LDA predicts that BaBi2O4 (space group C2/m) (under biaxial strain of +2.4% in the (100) plane) has a theoretical band gap Eg of 2.55 eV.

GLLB-SC predicts that NaBO2 (space group Cmc21) (+3% uniaxial strain along [010]) has a theoretical band gap Eg of 8.83 eV.

HSE06+D3(BJ) predicts that PtF2Br2 (space group Cmmm) has a theoretical band gap Eg of 1.54 eV.

HSE predicts that Nb3W2V (space group P4/mmm) has a theoretical band gap Eg of 0.00 eV.

HSE06+D3 predicts that Zr3SeS5 (space group R3) (under biaxial strain of +0.5% in the (0001) plane) has a theoretical band gap Eg of 1.70 eV.

HSE gives Ag2AuIn (space group F-43m) a theoretical band gap Eg of 0.00 eV.

r2SCANh gives Na2CuAs (space group Cmcm) (-2% uniaxial strain along [001]) a theoretical band gap Eg of 1.38 eV.

HSE predicts that ordered AlP0.5Sb0.5 (space group P3m1) (uniaxially strained by +1.5% along [11-20]) has a theoretical band gap Eg of 0.81 eV.

HSEsol gives Ta3Cr2 (space group I4/mmm) (on the lattice of Ta3Mo2) a theoretical band gap Eg of 0.00 eV.

PBE0 predicts that LiAgGa2Te4 (space group I-4) has a theoretical band gap Eg of 2.49 eV.

GW (G₀W₀@r2SCAN) predicts that CsLiMnTe2 (space group I-4m2) (under biaxial strain of -0.8% in the (001) plane) (remark: not the ground state) has a theoretical band gap Eg of 3.00 eV.

r2SCANh predicts that Ba2GeO4 (space group Fddd) has a theoretical band gap Eg of 5.13 eV.

r²SCAN gives Au3Zn2Al (space group Cmmm) (at 7.5 GPa) a theoretical band gap Eg of 0.00 eV.

WC predicts that MgScZnGa (space group Pmmm) has a theoretical band gap Eg of 0.00 eV.

HSE12s predicts that SrAg2S2 (space group P-3m1) has a theoretical band gap Eg of 1.97 eV.

HSE gives RbCdBiI6 (space group P312) (at 1.5 GPa) a theoretical band gap Eg of 3.43 eV.